First-principles data

PBE0-1/3 predicts that LiGeNO (Pmmn) has a theoretical electronic band gap of 4.8 eV.

HSE06 gives Cd6SSe2Te3 (Pmm2) a theoretical electronic band gap of 1.4 eV.

LDA predicts that TaK2Br6 (Fm-3m) (lattice parameters set to K2TaCl6 values) has a theoretical electronic band gap of 0.0 eV.

LC-ωPBE gives ordered Ga0.5Al0.5P0.25As0.75 (P3m1) (uniaxially strained by +2% along [0001]) a theoretical electronic band gap of 6.1 eV.

SCAN predicts that ZrPtSn2S8 (C2/m) has a theoretical electronic band gap of 0.9 eV.

r2SCAN predicts that Ge2Sn4Se5Te (P3m1) has a theoretical electronic band gap of 0.4 eV.

HSE06+D3(BJ) predicts that NiFeTe (P-3m1) has a theoretical electronic band gap of 0.0 eV.

r2SCAN predicts that Mo4Al2Nb3 (P-3m1) has a theoretical electronic band gap of 0.0 eV.

mBJ predicts that BiSrO3 (P2_1/c) has a theoretical electronic band gap of 0.8 eV.

r2SCAN predicts that Zr3Al4 (Immm) has a theoretical electronic band gap of 0.0 eV.

HSE06+D3 predicts that C14H18Au2Cl4N2 (C2/m) has a theoretical electronic band gap of 2.7 eV.

r2SCAN gives Hf2Nb2WC5 (R3m) (at 6 GPa) a theoretical electronic band gap of 0.0 eV.

r²SCAN+rVV10 gives V2Si (I4/mcm) a theoretical electronic band gap of 0.0 eV.

rVV10 predicts that C2H5O3Re (P2_1/c) (at 3 GPa) has a theoretical electronic band gap of 3.4 eV.

HSE06 gives Al6CoGe2 (P-6) (uniaxially strained by -4.5% along [11-20]) a theoretical electronic band gap of 0.0 eV.

DD-r²SCANH predicts that InSe2 (P1) has a theoretical electronic band gap of 1.5 eV.

HISS+SOC gives PbAu (P6_3/mmc) (lattice parameters set to AuSn values) a theoretical electronic band gap of 0.0 eV.

HSE06 gives IrCaNaH6 (I-4m2) a theoretical electronic band gap of 4.8 eV.

r²SCANh predicts that BiF3 (P6_3/mmc) (at 5 GPa) has a theoretical electronic band gap of 6.8 eV.

LDA (VWN) predicts that Ag3PSe4 (Pmn2_1) has a theoretical electronic band gap of 0.2 eV.

evGW0@r²SCAN predicts that TeOI2 (Pmmn) has a theoretical electronic band gap of 2.3 eV.

PBEsol predicts that Bi2CdK2Rb2 (R-3m) (biaxially strained by -1% in the (10-10) plane) has a theoretical electronic band gap of 0.3 eV.

HSE12s predicts that Mn2Ge (P63/mmc) (spins alternating (11-20) planes) has a theoretical electronic band gap of 0.0 eV.

PBEsol0 predicts that CSe2 (P4_2/mnm) has a theoretical electronic band gap of 3.9 eV.